First-principles data

crystal; space group; case; method; result
Pd1 V4; Fmmm, orthorhombic; -; DFT-PBEsol; "DOS near E_F (about ±0.2 eV) 1.208 states/eV per atom; Hill shear modulus 51.20 GPa; Young's modulus (Voigt–Reuss–Hill average) 141.8 GPa; isotropic Poisson ratio (VRH) 0.385; polycrystalline longitudinal elastic wave velocity v_l 5.937 km s⁻¹; S-wave velocity of the polycrystalline material 2.568 km s⁻¹"
Ru2Co3Ni9Zn2; Fmm2; -; MACE-MPA-0 (machine-learned potential); formation energy per atom 0.01 eV per atom
Bi1 Rh1 S2; R-3m, rhombohedral; Se substituting for S, 1 of 14 replaced; hybrid DFT (HSE06); DOS near E_F (about ±0.4 eV) 0.124 states/eV per atom
As2 Ga4 N1 P1(100) surface; I-42m, tetragonal; d_slab = 13.3 Å; PET-OMat-S (machine-learned potential); surface energy γ 0.99 J/m²